Simulation summary

C$_{20}$H$_{26}$CuN$_{4}$O$_{8}$ (#2) / r²SCAN+rVV10 shifted to the HSE06 gap / n(0) 1.75 / electronic part of the relative permittivity (ε$_{el}$) 3.05 / n at 589 nm 1.79 / static electronic birefringence 0.469 / double refraction for 589 nm light 0.539 / Abbe number V$_{d}$ 21
AgGe2SbTe4 (Fmm2) / r²SCAN+rVV10 / Ag 4d orbital occupancy per atom 9.9 / centroid of the occupied Ag 4d PDOS (E$_{F}$ = 0) -4.31 eV / Ge 4s orbital occupancy per atom 1.9 / centroid of the occupied Ge 4s PDOS (E$_{F}$ = 0) -7.71 eV / Ge 4p orbital occupancy per atom 2.2 / Sb 5s orbital occupancy per atom 1.9
Sc$_{6}$TeSe$_{3}$S$_{2}$ (#12) / r2SCAN / width of the energy range where the principal components of Re ε differ in sign 0.00 eV / ⟨ε$_{2}$^inter⟩ (800–2500 nm) 27
Na$_{4}$PrPu$_{3}$S$_{8}$ (#166) / r2SCAN (remark: 4f levels left out) / energy above the ground-state hull 0.0 meV per atom / crystal density 5.26 g cm⁻³ / total magnetization excluding 4f moments 15.00 μB per formula unit
Cu$_{8}$Au$_{3}$ (#12) / r2SCAN / formation energy from the elements -0.04 eV per atom
Zr$_{2}$Cu$_{2}$Si$_{3}$ (#63) / r2SCAN / single-crystal elastic constant C44 43.8 GPa / single-crystal elastic constant C55 115 GPa / single-crystal elastic constant C66 91.5 GPa
iron phosphate (#61) / HSE06 / theoretical E$_{g}$^dir 4.26 eV
Ag$_{7}$CuF$_{12}$ (#148) / r2SCAN / net spin moment 0.20 μ_B/atom
V2Mn (Cmcm) / r2SCAN / ε$_{2}$ at 0.5 eV excluding the intraband (Drude) term 59 / ε$_{2}$ at 0.75 eV excluding the intraband (Drude) term 41 / ε$_{2}$ at 1 eV excluding the intraband (Drude) term 37 / ε$_{2}$ at 1.25 eV excluding the intraband (Drude) term 38 / ε$_{2}$ at 1.5 eV excluding the intraband (Drude) term 37 / ε$_{2}$ at 2 eV excluding the intraband (Drude) term 30
CaY$_{2}$SnN (#123) / r2SCAN / L* value 65 / colour parameter a* 2 / CIELAB b* -4 / chroma (C*$_{ab}$) 4
Cs2Sc2Sb2O7 (P-3m1) / HSE06 / theoretical E$_{g}$^dir 4.84 eV / theoretical band gap in the presence of spin-orbit coupling 4.66 eV / theoretical minimum direct band gap with spin-orbit coupling 4.83 eV
HoRuGe (#62) / r2SCAN / mean atomic volume 18.3 Å3/atom
Na$_{2}$Ir(OH)$_{6}$ (#2) / r²SCAN+rVV10 / single-crystal elastic constant C44 26.1 GPa / single-crystal elastic constant C55 19.9 GPa / single-crystal elastic constant C66 21.8 GPa / single-crystal elastic constant C14 0.6 GPa / single-crystal elastic constant C15 3.3 GPa / single-crystal elastic constant C16 -0.5 GPa
C$_{28}$H$_{40}$O$_{2}$ (#2) / r²SCAN+rVV10 / pressure coefficient of the band gap dE_g/dP -77.7 meV/GPa / theoretical ∂E$_{g}$/∂(ln V) 0.74 eV / theoretical change in the smallest direct energy gap per unit volumetric strain 0.70 eV / modulus of hydrostatic compression 9.5 GPa
Sr$_{3}$Ru$_{4}$Ga$_{4}$ (#217) / r2SCAN / unscreened free-carrier plasma energy ħω_p 1.57 eV / lowest plasmon energy ħω_pl 12.57 eV / Q$_{LSP}$ (−ε′/ε″) at 633 nm 0.59 / solar absorptivity of the opaque material 41 % / daylight transmission at 10 nm thickness 40 % / ⟨ε$_{2}$^inter⟩ (800–2500 nm) 50
MnGaPaO$_{5}$ (#15) / r²SCAN+U / formation energy from the elements -2.68 eV per atom
Sr$_{3}$Ca$_{3}$SnS$_{8}$ (#166) / r²SCAN+rVV10 / Sn 5s orbital occupancy per atom 1.2 / Sn 5s-band center vs. VBM (occupied states) -7.05 eV / Sn 5p orbital occupancy per atom 2.0 / S 3p orbital occupancy per atom 5.3 / S 3p-band center vs. VBM (occupied states) -1.26 eV
La2YNi2 (Cmmm) / r2SCAN / mean atomic volume 25.0 Å3/atom
Th$_{2}$CoAu (#11) / r2SCAN / ε$_{2}$ at 3 eV excluding the intraband (Drude) term 12 / ε$_{2}$ at 5 eV excluding the intraband (Drude) term 7.2
MgNiSi$_{2}$O$_{6}$ (#15) / r²SCAN+U / net spin moment 0.00 μ_B/atom
Ba$_{2}$LaFeO$_{5}$ (#14) / r²SCAN+U / average electron effective mass 12.00 m_e
Sr$_{2}$Ir$_{12}$Si$_{7}$ (#147) / r2SCAN / DOS at E$_{F}$ with SOC 0.46 per eV per atom
CdBeS$_{2}$ (#26) / HSE06 / theoretical E$_{g}$^dir 3.25 eV / theoretical band gap in the presence of spin-orbit coupling 3.25 eV
Cu2ZrSi (Cmcm) / r2SCAN / ε$_{2}$ at 0.5 eV excluding the intraband (Drude) term 20 / ε$_{2}$ at 0.75 eV excluding the intraband (Drude) term 30 / ε$_{2}$ at 1 eV excluding the intraband (Drude) term 31 / ε$_{2}$ at 1.25 eV excluding the intraband (Drude) term 25 / ε$_{2}$ at 1.5 eV excluding the intraband (Drude) term 27 / ε$_{2}$ at 2 eV excluding the intraband (Drude) term 22